First-principles data

With GGA-PBEsol, we obtain for beta-GaAlO3 a heat of formation of -2.6 eV/atom.
With RPBE, we obtain for P substituting for Se in Mg3S2Se [P-3m1] (1 in 4) (remark: doubtful: the moment doesn't fit the electron count, so bands are partly filled on this k-mesh) a net spin magnetization integrated over the cell of 0.564 μB and a maximum local spin moment of 0.132 μB.
Calculations on monoclinic TiPtSe4 [C2/m] with PBE+D3(BJ) yield an atomic volume of 21 Å³ per atom.
With GGA-PBE, we obtain for orthorhombic ordered BaZr0.5Ti0.5O3 [Amm2] (remark: doubtful) a harmonic mean of the directional hole effective masses of 1.324 m₀.